Calculated properties

* amorphous InGaZnO4 with 6.9 OH per nm², surface Ga atom (bonded to 4 O; 4.7 Å below the adsorbate-free surface's top heavy atom) beside the adsorbed product of the step O-Mg(C5H5)* + H2O → O-Mg(OH)* + CpH (earlier: MgCp2 binds at O-H and loses Cp as CpH), coverage 0.86 per nm²: PBEsol ΔSCF on r2SCAN+rVV10 geometries (remark: its lab check passed, but had no case like this; one small patch, and a learned potential made the glass; the surface is metastable, as it has a lower form; its calibration, in a metal, may not carry over; the product may have lower forms) gallium 2p3/2 ionisation energy referred to the adsorbate-free surface's vacuum level after calibration against a single measured line 1121.30 eV